At the r2SCAN meta-GGA level, Bi on Si's site next to interstitial Si in diamond cubic Si (Fd-3m) (charge +1) (remark: such values missed their lab check; one k-point can split like atoms by about 0.3 eV; the frozen core may make Si's shifts 10 to 20% too large) shows an initial-state Si 2p core-level shift ΔE_B with respect to the perfect crystal for the atom at 1.2 Å from the defect centre of 0.93 eV, an initial-state Si 2p core-level shift ΔE_B with respect to the perfect crystal for the atom at 1.8 Å from the defect centre of 0.54 eV, an initial-state Si 2p core-level shift ΔE_B with respect to the perfect crystal for the atom at 2.5 Å from the defect centre of 0.77 eV, an initial-state Si 2p core-level shift ΔE_B with respect to the perfect crystal for the atom at 2.6 Å from the defect centre of 0.75 eV, an initial-state Si 2p core-level shift ΔE_B with respect to the perfect crystal for the atom at 2.9 Å from the defect centre of 0.24 eV and an initial-state Si 2p core-level binding energy shift relative to pristine bulk for an atom 3.6 Å from the defect center (3rd highest value among 3 inequivalent site types at that distance) of 0.45 eV.